First-principles data

| Compound | Case | Method | Remark | Result |
|---|---|---|---|---|
| 1L-MoS2 | one impact of a neutral 25 eV Cl atom, normal incidence, impact parameters 1.44 and 1.89 Å to two top-layer S atoms, slab at 0 K, depth measured from the topmost host atom, positive inward | r2SCAN molecular dynamics | the total energy wasn't well conserved; one trajectory, not a mean | kinetic energy of the projectile (at 0.8 fs) 25.28 eV; kinetic energy of the projectile (at 6.1 fs) 25.43 eV; kinetic energy of the projectile (at 11.5 fs) 25.39 eV; kinetic energy of the projectile (at 16.9 fs) 24.01 eV; kinetic energy of the projectile (at 22.6 fs) 18.35 eV; kinetic energy of the projectile (at 25.5 fs) 14.11 eV |
| (100)-oriented Si slab with a 2×1 reconstruction and every dimer atom singly terminated by Br | one impact of a neutral 50 eV Ar atom, off-normal angle 75°, line of incidence missing Br at 2.1 Å above the top by 1.18 Å and Br at 2.1 Å above the top by 0.66 Å, substrate at 0 K, z measured downward from the highest host atom, z < 0 above | r2SCAN molecular dynamics | one trajectory, not a mean | kinetic energy of the projectile (at 0.8 fs) 50.02 eV; kinetic energy of the projectile (at 5 fs) 50.03 eV; kinetic energy of the projectile (at 9.2 fs) 50.04 eV; kinetic energy of the projectile (at 13.4 fs) 50.05 eV; kinetic energy of the projectile (at 17.6 fs) 50.07 eV; kinetic energy of the projectile (at 21.7 fs) 50.06 eV |